DFT results

When the Ca_Al-Ge_Al complex in 2H-AlN (charge -1, spin 1/2, about C1 symmetry, nucleus: Al with 4 N at 1.83 to 1.90 Å, 3.27 Å from the atom with the most spin) is calculated with DD-PBE0 on HSE06 geometries (remark: this charge is never the stable one), the ²⁷Al CQ is -4.23 MHz and the spin-up minus spin-down electron count in the atom's Voronoi cell is 0.016 electrons.

When the C_O-Cuᵢ complex in corundum (Al₂O₃) (charge 0, spin 1/2, about C1 symmetry, nucleus: Al with 5 O at 1.87 to 2.04 Å and 1 C at 1.97 Å, 3.55 Å from the atom with the most spin) is calculated with PBEsol on HSE06 geometries, the ²⁷Al CQ is -12.7 MHz and the spin-up minus spin-down electron count in the atom's Voronoi cell is 0.019 electrons.

When Al on Ga's site next to Zn on Ga's site in beta-Ga2O3 (C2/m) (charge 0, spin 1/2, on the Ga site with 4 O at a mean 1.84 Å and the Ga site with 6 O at a mean 2.00 Å, about C1 symmetry, nucleus: Al with 6 O at 1.87 to 1.99 Å, part of the defect, 1.96 Å from the atom with the most spin) is calculated with DD-PBE0 on HSE06 geometries, the ²⁷Al CQ is 2.76 MHz and the spin-up minus spin-down electron count in the atom's Voronoi cell is -0.006 electrons.